First-principles data

Task: estimate the DD-RSH-CAM result for AlSBr (No. 11).
Answer: theoretical minimum direct band gap 5.265 eV

Q: What does HLE16 give for Pb$_{3}$Mg$_{3}$S$_{2}$Se$_{4}$ (No. 164)?
A: The theoretical minimum direct band gap is 1.909 eV.

Q: What does revPBE0 give for Bi2O2Se (I4/mmm)?
A: The theoretical minimum direct band gap is 2.931 eV.

Q: What does B1WC give for CsRbNiH$_{4}$ (No. 119) (with the lattice vectors of CsRbPdH$_{4}$)?
A: The theoretical minimum direct band gap is 2.761 eV.

Task: estimate the GW (G₀W₀@HSE06) result for C$_{2}$N$_{2}$S$_{2}$Se (No. 62).
Answer: theoretical minimum direct band gap 4.934 eV

Q: What does HSE give for RbKLiP (No. 11)?
A: The theoretical minimum direct band gap is 1.698 eV.

Task: estimate the rev-vdW-DF2 result for AsSe2 (C2/m) (at 2 GPa).
Answer: theoretical minimum direct band gap 0.526 eV

Task: estimate the DFT-LDA result for NaIn$_{2}$Br$_{3}$ (No. 71).
Answer: theoretical minimum direct band gap 1.836 eV